First-principles data

| crystal | symmetry | system | method | remark | result |
|---|---|---|---|---|---|
| the transition state of the gas-phase protolysis Sn(CH3)2(OH)2 + H2O → Sn(CH3)(OH)3 + CH4 | - | singlet path | ωB97X-D3(BJ) | - | Sn-C distance (breaking bond) 2.42 Å; Sn-C Mayer bond order (breaking bond) 0.56; H-O distance (breaking bond) 1.27 Å; H-O Mayer bond order (breaking bond) 0.41; Sn-O distance (forming bond) 2.15 Å; Sn-O Mayer bond order (forming bond) 0.56 |
| zinc-blende ZnSe | F-43m | Li on Zn's site next to interstitial H, charge 0, C3v symmetry, atom: the defect's H, with 1 Se as neighbours | r2SCAN | the cell may be too small | on-site force constant (stiffest axis, with all other atoms held) 20.9 eV/Å²; on-site force constant (middle axis, with all other atoms held) 0.58 eV/Å²; on-site force constant (softest axis, with all other atoms held) 0.58 eV/Å²; harmonic zero-point energy with H less that with D 57 meV |
| cobalt disilicide | Fm-3m | Ti(i)-V(Co) associate, in a hole beside the vacant site | PBEsol | not checked against measurements; probably only metastable against splitting into two defects | formation energy relative to that of off-center Ti on Co's site -1.09 eV; formation energy relative to that of Ti's most stable site (extreme Co-rich limit, where a native defect costs no energy) 1.50 eV; formation energy relative to that of Ti's most stable site (extreme Si-rich limit, where a native defect costs no energy) 0.64 eV; formation energy relative to that of Ti's most stable site (chemical potentials midway between their two extremes) 1.07 eV |
| short-circuited Ru(0001)/Hf0.5Zr0.5O2(111)/Ru(0001) capacitor with a polar Pca2_1 film | - | 6 cation planes thick, ordered alloy, hcp Ru strained to fit the film, abrupt single-domain model, polarization counted from cubic fluorite, with V in place of all the outermost cations and 1/2 O added for each outermost cation at its top interface, polarized toward the top interface | spin-polarized r²SCAN+rVV10 on geometries relaxed without spin | the same calculation in HSE06 missed its lab check; sensitive to spin; the film became distorted at an interface | electron barrier (interface that the polarization points away from) 1.92 eV; electron barrier (interface that the polarization points toward) 3.01 eV; hole barrier (interface that the polarization points away from) 2.66 eV; hole barrier (interface that the polarization points toward) 1.56 eV |
| amorphous phase of In-Ga-Zn-O with 3:2:1 cation stoichiometry | - | O atom (bonded to 3 In and 1 Zn; 3.88 Å from the defect) at interstitial H (charge +1; as a hydroxyl; nearest metals Ga at 2.5 Å, In at 2.6 Å, Ga at 2.6 Å, In at 2.7 Å and In at 2.8 Å) | r2SCAN | such values missed their lab check; a learned potential made the glass | quadrupole coupling C_Q of ¹⁷O 2.72 MHz; field-gradient asymmetry η 0.84 |
| melt-quenched amorphous InGaZnO4 (quench rate 3 K/ps) | - | O atom (bonded to 1 In, 1 Ga and 2 Zn; 2.83 Å from the defect) at an O vacancy with one H 2.2 Å away (charge -1; as H on metal; the missing O was bonded to 1 In, 1 Ga and 2 Zn; the metals nearest to the vacant site are Ga at 1.7 Å, Zn at 1.8 Å, Zn at 2.3 Å, In at 2.4 Å and Zn at 2.9 Å) | HSE06 on r²SCAN geometries | such values missed their lab check; a learned potential made the glass; metals trap two of the electrons, and in HSE06 such forms are almost never as stable as charge +1; the sign means little, as η is near 1 | quadrupole coupling C_Q of ¹⁷O -1.47 MHz |
| adsorbate-free W(110) | - | C atom (bonded to 3 H and Ga, and to W of the surface; one of 2 alike) of intact adsorbed GaMe3, adsorbed at an areal density of 0.88/nm² | r²SCAN ΔSCF on r²SCAN+rVV10 geometries | its lab check passed, but had no case like this; at best metastable, as a reacted form is lower | core-level C 1s binding energy (from the Fermi level, calibrated to one measured line) 283.35 eV |
| wurtzite GaN | P63mc | Cd on Ga's site next to F on N's site, charge 0, spin 1/2, about C1 symmetry, nucleus: N with 4 Ga at 1.95 to 1.96 Å, 1.96 Å from the atom with the most spin | r²SCAN on HSE06 geometries | this charge is never the stable one | quadrupole coupling eQVzz/h of ¹⁴N 0.18 MHz; net spin on the atom (in its Voronoi cell) 0.030 electrons |
| α-cristobalite SiO2(101) with 4.9 single silanols per nm² | - | band of the Si-O stretch of OH bonded to Hf and Si (one mode per cell) at the reacting site after the step Ge-O-H* + HfCl4 → Ge-O-HfCl3* + HCl (earlier: GeCl4 binds at O-H and loses Cl as HCl, then H2O replaces the grafted group's Cl with OH, releasing HCl (three times)), 1.6 nm² cell | r²SCAN+rVV10 | the product may have lower forms | mean length of the stretching bonds 1.694 Å; Cartesian force constant between the bond's two atoms (along the bond) 16.2 eV/Å² |
| V2N | P-31m | Re migration by the vacancy mechanism, on V's site, paired with a vacancy of V | optB86b-vdW on r²SCAN geometries | the same calculation in r2SCAN missed its lab check | activation energy of diffusion at a fixed vacancy concentration 2.90 eV |
| SrZrO3 perovskite (2 Ta_Zr + 1 Sr vacancy per 8 f.u.) | - | most stable configuration found, fully relaxed, P1 symmetry, pseudocubic a ≤ b ≤ c | r²SCAN+rVV10 | not checked against measurements; the cell is polar, so this may be a frozen ferroelectric's response; includes local shifts around the defects | ionic polarization from formal charges 3.7 μC/cm² |
| gaseous CoCp(C4H6)⁻ | - | doublet, rearranged, anion of: (butadiene)(cyclopentadienyl)cobalt | r²SCAN-D4//ωB97X-D3(BJ) | a ground state's spin is unsure | electronic energy of the quartet relative to the doublet 0.52 eV |
| the aqueous cleavage of the Si-N bond of Si(NH2)2(OH)-N(SiH3)2 (a cluster model of silicon nitride) by H2F3⁻ | - | 3 further explicit waters, etchant at 1 mol/L, associative path | ωB97M-V/SMD//B3LYP-D4 | this method missed its lab check; the change with temperature is unreliable; probably overstates the barrier, as another protonated group would leave first; ωB97M-V's Si-N barriers are far below those from measured etch rates | Gibbs energy barrier at 80 °C (largest rise from the reactants or any minimum reached first) 80.9 kJ/mol; log10 of the Eyring rate per bond in s⁻¹ (80 °C, 1 mol/L of etchant) 0.9 |
| the reaction Ru(acac)2(CO)2* → Ru(acac)(CO)2* + acac* on Ru(0001) precovered with 15.7 Zn per nm² | - | 1.59 nm² cell, acac: acetylacetonate | harmonic transition-state theory on optB88-vdW//rev-vdW-DF2 | the same calculation in rev-vdW-DF2 missed its lab check on clean surfaces' barriers; DFT didn't follow the whole path; may be too fast, as any rise to the separated fragments isn't counted | log10 of the forward rate constant in s⁻¹ (200 °C) 3.0; log10 of the forward rate constant in s⁻¹ (300 °C) 4.7; log10 of the forward rate constant in s⁻¹ (400 °C) 5.9; log10 of the reaction probability per collision from the gas (300 °C) -8.3 |
| SiH3CH3* → SiH2CH3* + H* step on a NiSi(111) slab with Ni/Si termination and 1.9 acac per nm² already adsorbed | - | 1.54 nm² cell, acac: acetylacetonate | rev-vdW-DF2 | this method missed its lab check on clean surfaces' barriers; the clean surface's cell may differ in width; it binds differently on the clean surface | energy of the transition state less that on the clean surface, both relative to the gas 0.04 eV |
| the aqueous cleavage of the Ge-O bond of Ge(OH)3-OSiH3 (a cluster model of SiGe's oxide) by F⁻ | - | 2 further explicit waters, etchant at 1 mol/L, associative path | PBE0-D3(BJ)/SMD//B3LYP-D4 | this method missed its lab check | Gibbs energy barrier at 25 °C (largest rise from the reactants or any minimum reached first) 47.0 kJ/mol; log10 of the Eyring rate per bond in s⁻¹ (25 °C, 1 mol/L of etchant) 4.6 |
| sphalerite-structure AlN:Fe (4.17 at.% of cations) | - | relaxed lattice parameters and positions (zero stress), one Al46Fe2N48 SQS, no configurational averaging | r²SCAN+rVV10 | - | effective coordination number of Al 4.0; mean bond length of Al 1.890 Å; effective coordination number of Fe 4.0; mean bond length of Fe 1.956 Å; effective coordination number of N 4.0; mean bond length of N 1.893 Å |
| gas-phase reaction Y(C5Me5)3 → Y(C5Me5)2 + C5Me5 | - | - | a collision-limit estimate on ωB97M(2)//PBE0-D3(BJ) | not checked against measurements | log10 of an upper bound on the high-pressure rate constant in s⁻¹ (200 °C) -1.5 |
| Si(001) 2×1 surface without co-adsorbates | - | reaction SiH2Cl* → SiH2* + Cl* (decomposition of an adsorbed fragment; the group's Cl moves to a surface Si atom that is three or more bonds from its site, and its Si atom bonds to a surface Si atom that is two bonds from its site) at the two atoms of one dimer (Si-SiH2Cl and Si-Cl), lateral cell area of 2.36 nm² | r²SCAN+rVV10 | this method missed its lab check on barriers; a state with two lone dangling bonds may have a lower, spin-polarized form; the reference surface relaxed to a lower form | activation barrier 0.56 eV; reverse barrier 1.17 eV |
| tantalum trialuminide | I4/mmm | D0₂₂, [100] uniaxial-stress tension (transverse and shear stresses zero) | PBEsol | past the first instability in r2SCAN | true tensile stress (at 13.8% tensile strain) 20.6 GPa; true tensile stress (at 14.4% tensile strain) 20.4 GPa; true tensile stress (at 15% tensile strain) 19.3 GPa |
| molybdenum disilicide | I4/mmm | vacancy-mediated migration of Sb, replacing silicon, with a silicon-site vacancy as its partner | optB86b-vdW on r²SCAN geometries | not checked against measurements; may not be converged with the cell's size | solute-vacancy binding energy (positive if they attract) 0.91 eV |
| rhombohedral BTO | - | Sn(Ba) | DD-RSH-CAM | - | distance from the Sn atom to its nearest neighbour, O (charge +2) 2.01 Å; displacement of the Sn atom from the lattice site (charge +2) 0.91 Å; distance from the Sn atom to its nearest neighbour, O (charge 0) 2.23 Å; displacement of the Sn atom from the lattice site (charge 0) 0.52 Å |
| bare Co(0001) | - | Cl atom (bonded to Mo, and to 2 Co of the surface; one of 2 alike) of intact adsorbed MoOCl4, coverage 1.19 per nm² | RPBE ΔSCF on r²SCAN+rVV10 geometries | not checked against measurements; at best metastable, as a reacted form is lower | core-level Cl 2p3/2 binding-energy shift (relative to Cl bonded to Mo in gaseous MoOCl4, after adding the adsorbate-free surface's work function) -2.06 eV |
| rutile titania | P4_2/mnm | Pd(Ti), charge -2, spin 1, about D2h symmetry, nucleus: Ti with 6 O at 1.86 to 2.03 Å, 3.53 Å from the atom with the most spin, mean of 4 alike | HSE06 | hardly checked against measurements for such a metal; much of the isotropic part may be the PAW potential's error; the orbital term is left out, and may be large | principal ⁴⁷Ti hyperfine value (smallest in size) 0.08 MHz; principal ⁴⁷Ti hyperfine value (middle in size) 0.32 MHz; principal ⁴⁷Ti hyperfine value (largest in size) 0.95 MHz; core-polarization part of the isotropic ⁴⁷Ti hyperfine coupling 0.63 MHz |
| amorphous In-Ga-O with In:Ga = 1:5 | - | O atom (bonded to 3 Ga; 3.79 Å from the defect) at interstitial H (charge -1; as H on metal; nearest metals Ga at 1.5 Å, Ga at 2.7 Å, Ga at 2.9 Å, In at 3.2 Å and Ga at 3.3 Å) | LAK on r²SCAN geometries | such values missed their lab check; a learned potential made the glass; usually not the lowest form at this charge; includes a lasting rearrangement of the glass | quadrupole coupling C_Q of ¹⁷O 6.76 MHz |
| gaseous NbF4(OiPr) | - | name: tetrafluoro(isopropoxo)niobium | G0W0@ωB97X-D3(BJ)//ωB97X-D3(BJ) | not checked against measurements | binding energy of occupied level 1 (counted from the highest, with levels of like energy grouped) 12.3 eV; binding energy of occupied level 2 (counted from the highest, with levels of like energy grouped) 13.9 eV; binding energy of occupied level 3 (counted from the highest, with levels of like energy grouped) 13.9 eV; binding energy of occupied level 4 (counted from the highest, with levels of like energy grouped) 14.1 eV; binding energy of occupied level 5 (counted from the highest, with levels of like energy grouped) 14.5 eV; binding energy of occupied level 6 (counted from the highest, with levels of like energy grouped) 14.5 eV |
| aqueous oxidation of the Si-H bond of Si-H at a corner of a ten-atom cage cut from silicon and capped with H, as on a (111) face (a cluster model of silicon) by H2O2 with HF | - | 3 more explicit waters, c(etchant) = 1 mol/L, etchant preassembled, oxidation in one step | LC-ωPBE-D3(BJ)/SMD//B3LYP-D4 | this method missed its lab check | Gibbs energy of the reactant complex relative to the separated reactants (25 °C) 24.2 kJ/mol; Gibbs energy of the transition state relative to the separated reactants (Si-O forms, H-O forms, Si-H breaks, O-O breaks and 4 H transfers, 25 °C) 166.7 kJ/mol; Gibbs energy of the product complex relative to the separated reactants (25 °C) -386.6 kJ/mol |
| hydroxylated (001) face of monoclinic-phase HfO2 with bridge-bonded OH at an areal density of 7.6 nm⁻² | - | band of the O-H stretch of hydrogen-bonded OH bonded to two Hf (one mode per cell) at the reacting site before the step O-H* + O-MoO2Cl* → (O)2MoO2* + HCl (earlier: MoO2Cl2 binds at O-H and loses Cl as HCl), A_cell = 1.1 nm² | rev-vdW-DF2 | - | mean length of the stretching bonds 1.020 Å |
| CuAu-I ordered InGaAs2 | P-4m2 | interstitial Pt, an ordered alloy, in the lowest form on its migration path | HSE06 | a rival form or path lies close; not checked against measurements | relaxation volume (charge 0) 19.0 Å³ |
| hydroxylated rutile SnO2(110), with 4.7 terminal OH and 4.7 bridging OH per nm² | - | Si atom (in Cl5Si2; bonded to 2 Cl and Si, and to O of the surface) of the adsorbed product of the step O-H* + Si2Cl6 → O-Si(SiCl3)Cl2* + HCl (SiCl3 = trichlorosilyl), coverage 0.78 per nm² | r²SCAN on r²SCAN+rVV10 geometries | the product may have lower forms | Bader charge of Si (ground state) 2.42 e; Bader charge of Si (with the core hole, counting its charge) 1.68 e; adsorbate's gain of Bader electrons with the core hole (which overstates the charge transfer) 0.26 |
| SnSSe (S-Sn-Se from the bottom) on ZrS2 bilayer with the ZrS2 layer on AbC and the SnSSe layer on BcA sites | - | sites labeled bottom to top, uppercase for anions and lowercase for cations, strained to the same lattice parameter | rev-vdW-DF2 | not checked against measurements; sensitive to the choice of valence shells | energy relative to AbC AbC stacking 20.72 meV per unit cell; interlayer spacing between the facing atomic planes 3.021 Å |
| hexagonal lanthana | - | Zr(La)-V(O) associate, charge state +1, at the O site with 6 La neighbors at 2.73 Å | r2SCAN | such values missed their lab check | initial-state O 1s binding-energy shift from the perfect crystal (one atom 3.4 Å from the defect's centre, the higher in value of 2 sorts there) 0.36 eV; initial-state O 1s binding-energy shift from the perfect crystal (one atom 3.6 Å from the defect's centre) 0.11 eV; initial-state O 1s binding-energy shift from the perfect crystal (one atom 4.2 Å from the defect's centre) 0.10 eV; initial-state O 1s binding-energy shift from the perfect crystal (one atom 4.3 Å from the defect's centre) 0.08 eV |